HSE06 run on m-hafnium oxide, W substituting for Hf (WHf), charge -2, spin 1, about C1 symmetry, nucleus: O with 3 Hf at 2.14 to 2.20 Å and 1 W at 2.36 Å, 2.36 Å from the atom with the most spin (remark: this charge is never the stable one) finished: isotropic ¹⁷O hyperfine coupling a = -7.74 MHz, axial ¹⁷O hyperfine coupling b (A∥ = a + 2b) = -1.49 MHz, quadrupole coupling eQVzz/h of ¹⁷O = -0.68 MHz, field-gradient asymmetry η = 0.58, net spin on the atom (in its Voronoi cell) = 0.057 electrons, net s spin on the atom (in its PAW sphere) = 0.002 electrons
r2SCAN+rVV10 run on W(NtBu)2(NMe2)2 adsorbed on fluorinated α-Al2O3(0001), with 15.3 bridging F per nm², molecular adsorption, coverage 0.73 nm⁻² (remark: not checked against measurements) finished: adsorption energy (negative if bound) = -0.71 eV
r2SCAN+rVV10//rev-vdW-DF2 run on surface-bound TaI on aluminum-terminated Al₃Ta(110) (remark: the same calculation in rev-vdW-DF2 missed its lab check) finished: formation energy (against Ta(s), HI(g) and H2(g)) = -0.20 eV
r2SCAN+rVV10 run on WCl5 adsorbed on bare Ge(100), with buckled dimers (p(2×2)), coverage 0.78 per nm², intact (remark: the gap nearly closes, so it's sensitive to the cell and method) finished: net Bader charge on the adsorbate = -0.71 e, vacuum level shift on adsorption = 0.51 eV, magnitude of the adsorbate's Hirshfeld spin moment = 1.33 μB
rev-vdW-DF2 on r2SCAN+rVV10 geometries run on amorphous SiO2, one HCl molecule, at one cell's lowest site, centred 3.31 Å from the nearest atom of the undisturbed glass, closest contact H to O 2.06 Å (remark: not checked against measurements; a learned potential made the glass) finished: solution energy (from the free gas, negative if bound) = -0.46 eV
PBEsol on r2SCAN+rVV10 geometries run on wurtzite GaN with Sc replacing Ga at the 180° domain wall on (101̄0), zigzag inversion domain boundary (IDB*), charge state q = 0, one defect per 99 Å² of wall, planar wall motion (remark: not checked against measurements) finished: barrier for the wall to step through the defect (easier direction) = 3.104 eV, barrier for the wall to step through the defect (harder direction) = 3.229 eV, highest overall climb for the wall to pass the defect (easier direction) = 3.425 eV, highest overall climb for the wall to pass the defect (harder direction) = 3.436 eV, barrier for the same area of wall without the defect = 3.305 eV
binary-encounter-Bethe (BEB) theory on Hartree-Fock orbitals with an ωB97M-V threshold run on gaseous RuCpEt, name: (cyclopentadienyl)(ethyl)ruthenium (remark: not checked against measurements; Hartree-Fock's electronic state may differ from DFT's) finished: electron-impact ionization rate coefficient (Maxwellian electrons, kT = 2 eV) = 1.4e-15 m³/s, electron-impact ionization rate coefficient (Maxwellian electrons, kT = 3 eV) = 7.9e-15 m³/s, electron-impact ionization rate coefficient (Maxwellian electrons, kT = 5 eV) = 3.9e-14 m³/s, electron-impact ionization rate coefficient (Maxwellian electrons, kT = 10 eV) = 1.7e-13 m³/s
LAK on r2SCAN geometries run on a-InGaZnO₄ cooled at a rate of 270 × 10¹² K/s, Zn atom (bonded to 4 O; 3.68 Å from the defect) at an O vacancy (charge 0; the missing O was bonded to 1 In, 1 Ga and 1 Zn; nearest metals Ga at 1.6 Å, In at 2.4 Å, Zn at 2.5 Å, Zn at 2.8 Å and In at 3.0 Å) (remark: such values missed their lab check; a learned potential made the glass; it may ionize in a larger cell) finished: quadrupole coupling C_Q of ⁶⁷Zn = 19.3 MHz